{"formula": "pre-abstraction complex for WO2Cl2 + CH3 → WO2Cl + CH3Cl (gas phase)", "case": "S = 1/2", "xc": "PBE0-D3(BJ)//ωB97X-D3(BJ)", "remark": "not checked against measurements; strong spin-orbit coupling is left out", "enthalpy at 298 K relative to the separated reactants [kJ/mol]": -6.3}
{"formula": "electron-induced dipolar dissociation of gaseous TaBr2 into Br⁻ and TaBr⁺", "xc": "B2GP-PLYP-D3(BJ)//ωB97X-D3(BJ)", "remark": "not checked against measurements; a ground state's spin is unsure", "thermochemical threshold energy at 0 K [eV]": 8.62}
{"formula": "amorphous SiO2 with 4.1 Si-CH3 per nm²", "case": "reaction RuO4 → RuO4 (which only trades O with the surface, and is left with no bond to it), 1.45 nm² cell", "xc": "optB88-vdW//r2SCAN+rVV10", "remark": "r2SCAN+rVV10 missed its lab check on barriers; a lower path may exist; may include the release of crowding strain; one patch of a glass that a learned potential made; the saddle may be that of another motion; the slab may have a lower form", "transition-state energy (relative to the separated reactants) [eV]": 1.85}
{"formula": "β-Si3N4", "sg": "P63/m", "case": "Hf on Si's site next to P on Si's site, charge -3, C1 symmetry", "xc": "RPBE at r2SCAN's lattice", "remark": "further local modes may be missing", "mean distance from P to 2 N neighbours (for the defect's P) [Å]": 1.856}